Computed values

Within GGA-PBEsol, a single P adatom on Rh(111) is found to have a closest Rh separation at the energetically most favourable adsorption site of 2.23 Å, a Δz from the clean surface's topmost atom, at the most stable binding site of 1.62 Å, a Bader charge at the most stable site of 0.19 e, an absolute Hirshfeld spin moment of the adatom at its most stable site of 0.00 μ_B and an energy of the hcp hollow relative to the fcc hollow of -0.054 eV.